A neutral Ca-on-Ir antisite in CaIr4Zn8 in I4/mmm (26-atom cell) was studied in OFR2, where its average DOS within approximately ±0.4 eV of the Fermi level equals 0.408 states/eV per atom. tetragonal Hf2ZrRh in P4/mmm was studied in HSEsol, where its average DOS within approximately ±0.4 eV of the Fermi level equals 0.768 states/eV per atom. Within LDA, a neutral interstitial nitrogen atom in hexagonal La5Pb3S in P6_3/mcm (supercell of 36 atoms) is found to have an average DOS within approximately ±0.4 eV of the Fermi level of 0.621 states/eV per atom. Silver incorporated on the copper sublattice in hexagonal Ti3Co2Cu3 in P-62m (1 out of 9) was studied in TASK, where its average DOS within approximately ±0.4 eV of the Fermi level equals 0.560 states/eV per atom. Within r²SCAN, hafnium incorporated on the titanium sublattice (next to 6 Al and 6 Ti) in orthorhombic TiAl in Pmma (1 out of 16) is found to have an average DOS within approximately ±0.4 eV of the Fermi level of 0.924 states/eV per atom. Within PBEsol, silicon incorporated on the germanium sublattice (site 3 of 4) in orthorhombic Zr2CuGe4 in Cmcm (with 12.5% silicon) is found to have an average DOS within approximately ±0.4 eV of the Fermi level of 0.294 states/eV per atom. Cesium incorporated on the rubidium sublattice in tetragonal Rb2NaHgF6 in I4/m (1 out of 6) was studied in HSE06, where its average DOS within approximately ±0.4 eV of the Fermi level equals 0.279 states/eV per atom. Within LDA+U, tetragonal CuAl2O4 in I4_1/amd is found to have an average DOS within approximately ±0.4 eV of the Fermi level of 0.421 states/eV per atom, a spin polarization near E_F of -87.05 % and a maximum spin magnetic moment on a single atom of 0.577 μ_B. cubic Mn5Cr3Co4Ge4 in P-43m was studied in PBEsol (remark: doubtful), where its average DOS within approximately ±0.4 eV of the Fermi level equals 0.494 states/eV per atom, its spin polarization near E_F equals 50.64 %, its maximum spin magnetic moment on a single atom equals 2.635 μ_B and its ΔH_mix relative to Cr2CoGe (F-43m) and Mn2CoGe (F-43m) equals -41.70 meV/atom. Within HISS, GdSnO in P4/nmm (remark: doubtful) is found to have an average DOS within approximately ±0.4 eV of the Fermi level of 0.170 states/eV per atom. ZrTi2N3 in P-3m1 was studied in LDA, where its average DOS within approximately ±0.4 eV of the Fermi level equals 0.388 states/eV per atom. A neutral Si interstitial in Mg2Si in P-62m (54-atom cell) was studied in r²SCAN, where its average DOS within approximately ±0.4 eV of the Fermi level equals 0.129 states/eV per atom.